First-principles data

interface model of monoclinic HfO₂(001) on a-SiO₂, O vacancy (charge 0; 0.8 Å into the monoclinic HfO2 from the interface; nearest its centre are Hf at 1.7 Å, Hf at 1.8 Å and O at 2.5 Å) in a stack by PBEsol on HSE06 geometries (remark: atoms' shifts narrowly missed their lab check; one small model of the interface) => defect-induced initial-state O 1s binding-energy shift averaged over 2 atoms 3.7 Å from the defect center 0.01 eV, initial-state contribution to the defect-induced Si 2p binding-energy shift of an atom 3.7 Å from the defect's center 0.02 eV, initial-state contribution to the defect-induced Hf 4f binding-energy shift of an atom 3.8 Å from the defect's center 0.05 eV